{"formula": "MnFePd2Ni4", "sg": "Pmm2", "xc": "PET-OMat-S (machine-learned potential)", "wavenumber of the lowest-lying optical phonon at the Brillouin zone centre (negative if imaginary) [1/cm]": 120.3}